According to DD-RSH-CAM with spin-orbit coupling, trigonal HfBaNa2Si2O8 (space group P-3, No. 147) has a computed Eg^dir − Eg (DD-RSH-CAM) of 0.04 eV.